Computed values

crystal; symmetry; case; functional; remark; result
α-quartz SiO2; P3221; Pt on Si's site, net spin 1 μB at charge -3 and 0 μB at charge -4; HSE06 hybrid DFT; "one charge is never the lowest (negative U); an unsure charge correction; such values missed their lab check"; "relaxation energy in charge state -3, from the equilibrium geometry of charge state -4 1.41 eV; relaxation energy in charge state -4, from the equilibrium geometry of charge state -3 1.33 eV"
abstraction TaI5(g) + CH3(g) → TaI4(g) + CH3I(g); -; -; CCSD(T)//ωB97X-D3(BJ); "the same calculation in ωB97M-V missed its lab check on transition metals' reaction enthalpies; strong spin-orbit coupling is left out"; enthalpy change from reactants to products at 298 K -50.5 kJ mol⁻¹
bare a-InGaZnO4; -; "surface In atom (bonded to 4 O, and to N of the adsorbate; 1.1 Å below the adsorbate-free surface's top heavy atom) beside intact adsorbed Hf(NMe2)4, adsorption density 0.86 nm⁻²"; HSE06 ΔSCF on r2SCAN+rVV10 geometries; "its lab check passed, but had no case like this; one small patch, and a learned potential made the glass; partly dissociated, with a bond stretched by over 18%"; ΔEB(In 3d5/2) relative to the substrate line -0.20 eV
m-hafnium oxide; -; C–H complex (C_O–H_i), charge 0, spin 1/2, on the O site with 3 Hf at a mean 2.08 Å, about C1 symmetry, nucleus: O with 4 Hf at 2.15 to 2.26 Å, 2.86 Å from the atom with the most spin; PBEsol on HSE06 geometries; this charge is never the stable one; "¹⁷O A_iso -11.6 MHz; ¹⁷O axial hyperfine parameter b with A∥ = a + 2b -5.01 MHz; e²qQ/h for ¹⁷O -0.67 MHz; site spin magnetisation (Voronoi-cell integration) 0.037 electrons"
α-Al2O3; R-3c; interstitial Rh, net spin 1 μB at charge +2 and 2 μB at charge +1; HSE06 hybrid DFT; -; "(2+/+) thermodynamic transition level above the valence band edge 3.95 eV; (2+/+) thermodynamic transition level below the conduction band edge 4.17 eV"
the second intermediate in the aqueous cleavage of the Si-O bond of Si(OSiH3)F2-OSiH3 (a cluster model of SiO2) by HF with HCl; -; "3 further explicit waters, etchant at 1 mol/L, its parts already together, associative path; at this point: adduct"; ωB97M-V/SMD//B3LYP-D4; -; "Si(central)–O(leaving) Wiberg index 0.41; q_IAO(central Si) 2.03 e; IAO charge on the leaving O -0.83 e"
polar orthorhombic (Pca21) Hf0.5Zr0.5O2 with La on 12.5% of the cation sites and compensating vacancies on 3.12% of the O sites; -; (111) film at 0% biaxial strain, one quasi-random Hf14Zr14La4O62 cell, single domain, axis 1 the long one and 3 along the polarization as counted from fluorite; DFT-LDA; "not checked against measurements; the polar phase is strongly distorted"; "elastic stiffness constant C44 70 GPa; elastic stiffness constant C55 61 GPa; elastic stiffness constant C66 79 GPa"
self-diffusion along a grain boundary in fcc Cu (Σ9 symmetric tilt, plane (221), axis [1-10]); -; -; r2SCAN meta-GGA; this method missed its lab check; "activation energy Q for diffusion parallel to [1-10], incl. any defect formation 0.94 eV; activation energy Q for diffusion parallel to [11-4], incl. any defect formation 0.94 eV; activation energy in the easiest direction minus the bulk value -1.03 eV"
amorphous Ga-Zn-O with Ga:Zn = 5:1; -; "O atom (neighbours Ga at 1.82 Å (which has 4 O), Ga at 1.83 Å (4 O), Zn at 2.11 Å (5 O); 2.65 Å from the defect) at an O vacancy (charge +2; the missing O was bonded to 3 Ga; nearest metals Ga at 2.3 Å, Ga at 2.3 Å, Ga at 2.6 Å, Ga at 2.8 Å and Ga at 3.5 Å)"; HSE06 on r2SCAN geometries; "such values missed their lab check; a learned potential made the glass"; "¹⁷O NMR quadrupolar coupling parameter C_Q 5.53 MHz; EFG asymmetry parameter η 0.64"
hexagonal tantalum nitride; P-6m2; He bound to the Ta vacancy, 6 N and 8 Ta around He, counting the energy to form the vacancy, He dissolved from its own gas, removed Ta placed in a pure Ta reservoir; RPBE on rescaled r2SCAN geometries; not checked against measurements; "solution energy E_sol excluding zero-point energy 4.28 eV; energy of solution corrected for zero-point vibrations using r2SCAN frequencies 4.38 eV"
Br on Se's site in free-standing monolayer InSe; -; -; r2SCAN+rVV10; "depends on the cell's size; not checked against measurements"; neutral defect formation energy (solid bromine and solid selenium references) 1.10 eV
3C-SiC (F-43m) with Ga on 3.12% of the C sites (1.5×10²¹ cm⁻³); -; periodic array of neutral dopants, at the undoped r2SCAN lattice, no spin-orbit coupling; TASK on r2SCAN geometries; "not checked against measurements; one dopant per cell can't show mixed charge states"; number of itinerant carriers in the host bands per dopant 0.00